Computed values

[r²SCAN] Sm3Cu4Ge4 (Immm): absorptive part ε2 of the interband dielectric function averaged from 800 to 2500 nm = 19